Calculated properties

transition-state theory on optB88-vdW//r2SCAN+rVV10 (no better than guessing on published processes) predicts that the initial uptake of MoO2Cl2 after the inhibitor acetylacetone (enol) (100 Pa; a layer with a one-molecule gap in each cell wherever it stays) on clean Ru(0001) vs. amorphous HfO2 with 6.7 OH/nm² (partial pressure of the precursor: 10 Pa) (remark: r2SCAN+rVV10 missed its lab check on sticking probabilities; first steps on ideal surfaces, not a film's selectivity; one patch of a glass that a learned potential made; this approach missed its lab check on selectivity; uptake on HfO2 is rough; uptake on Ru(0001) may be too high) has a log10 of the relative uptake rate on Ru(0001) versus HfO2 at 250 °C of 0.0.